First-principles data

As2Bi2Ga3In [Amm2, No. 38] by PBEsol+D3(BJ) => electronic density of states near the Fermi level (within about 0.2 eV) 0.073 states/eV per atom
RuY3Zn2 [P4/mmm, No. 123] by DFT-r2SCAN => electronic density of states near the Fermi level (within about 0.2 eV) 0.710 states/eV per atom
AuLaSn [P6_3mc, No. 186], +2% biaxial strain in the (0001) plane, other dimensions held by vdW-DF (remark: doubtful: the average over energy may be far from the value at the Fermi level itself, and can even change the other way) => electronic density of states near the Fermi level (within about 0.2 eV) 0.266 states/eV per atom
Ru2Sc3Si [P4/mmm, No. 123], on the lattice of Sc3Ru2Ga by optB88-vdW => electronic density of states near the Fermi level (within about 0.2 eV) 0.431 states/eV per atom